Calculated properties

Within hybrid DFT (HSE06), Pt2In2Sn (space group P-3m1, #164) (remark: doubtful: it includes the strain energy of another functional's geometry) is found to have a formation enthalpy of -0.6 eV atom⁻¹.